1. cubic antiperovskite Ca3AuN, r²SCAN geometry: DFT-PBEsol ρ₀λ product (constant mean free path approximation) 21.6 ×10⁻¹⁶ Ω m²
2. amorphous phase of In-Ga-Zn-O with 1:1:2 cation stoichiometry, O atom (bonded to 1 In, 1 Ga and 2 Zn; 3.81 Å from the defect) at an O vacancy (charge +2; the missing O was bonded to 2 In and 2 Zn; nearest metals In at 2.0 Å, Zn at 2.4 Å, In at 2.5 Å, Zn at 3.2 Å and Zn at 3.3 Å): DFT (r2SCAN) (remark: not checked against measurements; a learned potential made the glass; includes a lasting rearrangement of the glass; without the cell's charged background, about 0.2 eV higher per unit of positive charge; with the core hole its sign may differ) initial-state O 1s binding energy relative to the average for oxygen in the defect-free film 0.03 eV, O 1s binding energy shift without final-state effects, relative to the same atom in the absence of the defect 0.12 eV
3. an isolated pair of neutral Al and Hf atoms, lowest electronic state found, relative to the separate atoms: scalar-relativistic LDA (remark: not checked against measurements; lacks spin-orbit coupling, which matters here) interaction energy at a separation of 1.5 Å 12.59 eV, interaction energy at a separation of 1.6 Å 7.956 eV, interaction energy at a separation of 1.8 Å 2.604 eV, interaction energy at a separation of 2 Å -0.023 eV, interaction energy at a separation of 2.2 Å -1.540 eV, interaction energy at a separation of 2.4 Å -2.358 eV
4. amorphous SiO$_{2}$ with a surface OH density of 4.1 nm⁻², band of the antisymmetric Hf-Cl stretch of Cl bonded to Hf (mixed with the torsion of OH bonded to Si; one mode per cell) at the reacting site after the step O-H* + HfCl4 → O-HfCl3* + HCl, 1.5 nm² surface cell: DFT-PBEsol (remark: not checked against measurements; one small patch, and a learned potential made the glass; the product may have lower forms; less sure, as it couples to atoms that were held) surface-normal component of the infrared intensity per cell 0.3 km/mol